Computed values

Crystal; Space group; Case; Theory; Remark; Result
the aqueous cleavage of the B-O bond of [BF2(OH)-OH]⁻ by HF; -; 3 further explicit waters, etchant at 1 mol/L, dissociative path; ωB97M-V/SMD//B3LYP-D4; "this method missed its lab check; rough, as its top isn't a saddle"; "Δ‡G at 25 °C (greatest increase from the reactants or any preceding local minimum) 62.0 kJ/mol; common logarithm of the transition-state theory (TST) rate per bond per second in 1 molar etchant at 25 °C 1.9; log10 of the bimolecular Eyring rate constant per bond (L mol⁻¹ s⁻¹, 25 °C, dilute limit) 1.9"
an isolated pair of neutral B and Cu atoms; -; lowest electronic state found, spin-unrestricted; scalar-relativistic r²SCAN; -; "⟨S**2⟩ at r = 0.8 Å 2.01; ⟨S**2⟩ at r = 0.9 Å 2.01; ⟨S**2⟩ at r = 1 Å 2.01; ⟨S**2⟩ at r = 1.1 Å 2.01; ⟨S**2⟩ at r = 1.2 Å 2.02; ⟨S**2⟩ at r = 1.3 Å 2.02"
gaseous SnCl4(OH2); -; -; PBE0-D3(BJ); -; "shortest Sn-Cl distance, centre to ligand 2.295 angstrom; longest Sn-Cl bond length, centre to ligand 2.319 angstrom; Sn-O bond distance, center to ligand 2.473 angstrom; IAO atomic charge at the Sn center 1.32 e; Q_Bader of the central Sn 2.13 e"
Si(OSiH3)2(CH3)–OSiH3 + F⁻(aq) (Si–O cleavage, low-k OSG cluster model); -; 3 additional explicit water molecules, 1 M etchant, associative mechanism; B3LYP-D4/C-PCM; this method missed its lab check; Gibbs free energy increase at 25 °C between the two points that define the ωB97M-V barrier 96.5 kJ/mol
gaseous AsOI2⁺; -; singlet, rearranged, cation of: diiodooxoarsenic; ωB97X-D3(BJ); -; "As-O internuclear distance 1.573 angstrom; shortest As–I interatomic distance 2.953 angstrom"
α-cristobalite SiO2(101) surface with 4.9 single silanols/nm²; -; etch step (*O)Si(CH3)3 + HCl(g) → *OH + SiCl(CH3)3(g) (HCl breaking the last Si-O back bond), 1.63 nm² surface cell; HSE06-D3(BJ)//r²SCAN+rVV10 with a CCSD(T) cluster correction; not checked against measurements; "pre-reaction adsorption energy (negative = favorable) -0.17 eV; relative energy of the separated products (separated reactants = 0) 0.41 eV; reaction energy from separated reactants to adsorbed products -0.13 eV; desorption energy of the gas-phase product 0.54 eV"
thermal ALD of Mo on Mo(110) from MoF6, then NH3, then H2; -; doses: 10 Pa for 2 s then 100 Pa for 10 s then 100 Pa for 10 s, with 5 s purges; a mean-field microkinetic model on optB88-vdW//rev-vdW-DF2 (worse than guessing on published processes); "this model missed its lab check; self-limited growth, with solid Mo2N favoured"; net Mo growth per cycle at 400 °C 2.0 atoms/nm²
amorphous HfO2 with 6.7 OH per nm²; -; "surface Hf atom (bonded to 6 O, and to Cl of the adsorbate; 3.2 Å below the adsorbate-free surface's top heavy atom) beside intact adsorbed TiCl4, coverage 0.84 per nm²"; PBEsol ΔSCF on r²SCAN+rVV10 geometries; "its lab check passed, but had no case like this; one small patch, and a learned potential made the glass; its calibration, in a metal, may not carry over; a bond of the surface opens; less sure for a transition metal in a compound"; Hf 4f7/2 XPS binding energy referred to the vacuum level of the surface before adsorption and calibrated to a single measured peak 20.87 eV
W/β-Si3N4(0001) (single adatom, clean surface); -; unreacted on the surface; r²SCAN+rVV10; "this method missed its lab check; the surface is metastable, as it has a lower form"; −E_ads, relative to the free atom (positive for stable adsorption) 6.69 eV
two-atom system of uncharged Ne and P in free space; -; unrestricted formalism, lowest electronic state obtained; scalar-relativistic LDA; unlike r2SCAN's; number of spin-up minus spin-down electrons with the atoms 1.8 Å apart 1
gas-phase dissociative electron attachment e⁻ + GaCl2(dmp) → GaCl(dmp) + Cl⁻; -; dmp: 3-dimethylaminopropyl; r²SCAN-D4//ωB97X-D3(BJ); not checked against measurements; thermochemical threshold Eth(0 K) 1.03 eV
the reaction CH3CHNHCH3* → CH3CNHCH3* + H* on Ni-terminated δ-Ni2Si(100) (axes b < a < c); -; -; harmonic transition-state theory on rev-vdW-DF2; this method missed its lab check on barriers; "log10 of the forward rate constant in s⁻¹ at 200 °C 7.1; log10 of the forward rate constant in s⁻¹ at 300 °C 8.3; log10 of the forward rate constant in s⁻¹ at 400 °C 9.2; log10 of the reverse reaction rate per site in s⁻¹ at unit coverages and 300 °C 8.5"
two-atom system of uncharged Rh and Sb in free space; -; lowest-lying state found, central collision (b = 0), energy in the centre-of-mass frame; scalar-relativistic r²SCAN; not checked against measurements; "r_min(E = 1000 eV) 0.712 angstrom; r_min(E = 3000 eV) 0.514 angstrom"
InMe3 adsorbed on bare α-Al2O3(0001); -; coverage 0.73 per nm², reacted: split into InCH3 (on O) and 2 × CH3 (on Al), 2 In-C bonds opened; r²SCAN+rVV10; "not checked against measurements; other products may be lower"; reactive adsorption energy relative to the gas-phase molecule (negative = exothermic) -3.33 eV
substitutional N at the O site in a-InGaZnO with In:Ga:Zn = 2:2:1; -; total charge 0, r(N–Ga) = 1.91 Å, r(N–In) = 2.14 Å and 2.26 Å; DFT-r2SCAN; a learned potential made the glass; atoms-in-molecules (AIM) charge on that nitrogen atom -1.13 e
a rearranged form of hydroxylated hexagonal La2O3(0001), with OH, after adsorbing 1.7 HF per nm²; -; 1.20 nm² cell; r²SCAN+rVV10; a rebuilt layer, which a real surface needn't reach; number of cleaved back bonds in the supercell 5
Fe_Ti at the 180° domain wall parallel to (100) in the tetragonal phase of BaTiO3; -; biaxially clamped to SrTiO3 along a and b, defect charge state -1, located at (0.5, 0.5, 0.5) of the paraelectric parent cell, periodic wall area 65 Å² per defect, wall moved without bending; PBEsol on r²SCAN+rVV10 geometries; "not checked against measurements; uncorrected for its images' field, which can attract the wall"; "energy barrier for the domain wall to step through the defect in the easier direction 0.195 eV; energy barrier for the domain wall to step through the defect in the harder direction 0.196 eV; ΔE_barrier for the DW to pass the defect, overall, easier direction 0.314 eV; ΔE_barrier for the DW to pass the defect, overall, harder direction 0.314 eV"
low-density a-InGaZnO4 (ρ = 4.75 g/cm³); -; "O atom (bonded to 2 In, 1 Ga and 1 Zn; 2.67 Å from the defect) at an O vacancy holding one H (charge +1; as H on metal; the missing O was bonded to 2 Ga and 1 Zn; nearest metals Zn at 2.0 Å, Ga at 2.5 Å, Ga at 3.3 Å, In at 3.6 Å and In at 3.7 Å)"; DFT-r2SCAN; "such values missed their lab check; a learned potential made the glass; includes a lasting rearrangement of the glass"; "¹⁷O quadrupole coupling C_Q (eQV_zz/h) -3.14 MHz; asymmetry ηQ of the quadrupole coupling tensor 0.27"
2×1-reconstructed Si(100) with OH and H sharing each dimer and no alternation of the OH side along the row; -; reaction O-H* + SiMe3(NMe2) → O-SiMe3* + HNMe2 (first ligand exchange), 1.18 nm² surface cell; HSE06-D3(BJ)//r²SCAN+rVV10; r2SCAN+rVV10 missed its lab check on barriers; "transition-state energy relative to the adsorbed state 0.60 eV; TS energy vs. separated reactants -0.25 eV; backward barrier from the adsorbed products 1.11 eV; overall energy barrier including desorption (largest rise from any state to a later one) 0.60 eV"
gaseous ZnCl⁻; -; singlet, anion of: zinc monochloride; ωB97X-D3(BJ); -; "net atomic charge of zinc in the Hirshfeld scheme -0.36 e; net atomic charge of chlorine in the Hirshfeld scheme -0.64 e"
Ru; No. 194; Au solute atom at the (0001) surface, (01-19) vicinal slab, no reconstruction, alternating A/B steps, avg. terrace width 10.5 Å, step type: B (close-packed, triangular microfacet), 1 Au per 8.1 Å of step, site: step-edge Ru (substitutional); DFT-PBEsol; -; "height relative to the unrelaxed step edge 0.12 angstrom; in-plane offset Δx from the unrelaxed step edge in the step-down direction 0.00 angstrom; shortest Au-Ru interatomic distance 2.75 angstrom"
H at an O vacancy site in amorphous Ga Zn oxide with Ga and Zn in the atomic ratio 1:1; -; 0 charge state, H–Zn bond lengths 1.69 Å and 1.69 Å, shortest H···O distance 2.68 Å; DFT-r2SCAN; a learned potential made the glass; q_Bader(H) -0.45 e
interstitially incorporated Al in H-containing amorphous SiBCN (8% H); -; charge q = +1, EF − E_VBM = Eg/2, mean of the per-cell minimum-energy sites; HSE06 on r²SCAN geometries; "not checked against measurements; the glass is a bond-switching model; the guest binds to a flaw of the glass in some cells; the glass settled further in some cells"; formation energy with μ_Al set to the energy of an isolated Al atom -5.73 eV
Pt; Fm-3m; interstitial N, in the lowest form on its migration path; DFT-PBEsol; this method missed its lab check; V_rel 10.8 Å3
water-solvated [Co(C6H4O2)(H2O)4] complex; -; "octahedral, quartet, ligand bound by 2 phenolic O; ligand, in any protonation state: catecholate"; ωB97M-V/SMD//B3LYP-D4 with no outer waters; -; "IAO-derived charge on the cobalt atom 1.39 e; intrinsic atomic orbital charge on the catecholate ligand -1.68 e; mean IAO partial charge on the H₂O ligands 0.07 e; max q_IAO(H) 0.430 e; integrated spin density on Co 2.77"
rutile SnO2; P42/mnm; Ga on Sn's site next to interstitial H, charge 0, atom: Ga with 6 O at 1.89 to 2.24 Å, part of the defect; HSE06 ΔSCF on r²SCAN geometries; such values missed their lab check, which had only other elements; Ga 2p core-level binding energy shift relative to substitutional Ga on the Sn site in charge state -1 0.55 eV
Sc2RuIn; No. 123; -; DFT-r2SCAN; not checked against measurements; "open Fermi surface sheets as a percentage of total Fermi surface area 83 %; fraction of the total Fermi surface area in closed hole pockets 17 %"
H2O2 adsorbed on the clean InP(110) surface; -; molecular adsorption, coverage 0.68 nm⁻²; r²SCAN+rVV10; "this method missed its lab check; at best metastable, as a reacted form is lower in r2SCAN+rVV10"; E_slab+ads − E_slab − E_ads,free -0.96 eV
gas-phase dissociation HfEtCl⁻ → HfCl⁻ + C2H5; -; -; ωB97M-V//ωB97X-D3(BJ); not checked against measurements; energy of dissociation at 0 K 3.30 eV
formation of surface-bound ethylcyclopentadienyl and SiI2 from adsorbed cyclo[C(CH2CH3)(SiI2)CHCHCHCH] on the mixed Ni–Si termination of NiSi(111); -; -; harmonic transition-state theory on optB88-vdW//rev-vdW-DF2; "the same calculation in rev-vdW-DF2 missed its lab check on barriers; the surface itself rearranges; a bond is so stretched that an adsorbate may be little more than its pieces"; log10 of the reverse reaction rate per site in s⁻¹ at unit coverages and 300 °C 2.9
an O vacancy with added 2 F near the interface of Si4O5N2 on Si(001); -; 0.3 Å into the amorphous Si4O5N2 from interface 1; DFT-HSE06; "one site in one model; not checked against measurements"; "binding energy (positive if bound) relative to 2 separate atoms of interstitial F 4.7 Å into the amorphous Si4O5N2 (Fermi level at the VBM of Si) 3.94 eV; binding energy (positive if bound) relative to 2 separate atoms of interstitial F 4.7 Å into the amorphous Si4O5N2 (Fermi level at mid-gap of Si) 2.81 eV; binding energy (positive if bound) relative to 2 separate atoms of interstitial F 4.7 Å into the amorphous Si4O5N2 (Fermi level at the CBM of Si) 1.68 eV"
solid MgO; Fm-3m; etch reaction MgO(s) + 2 HCl(g) + CO(g) → MgCl2(CO)(g) + H2O(g); RPBE//r²SCAN+rVV10; only r2SCAN+rVV10 has a lab check's verdict; overall ΔE per removed atom 0.27 eV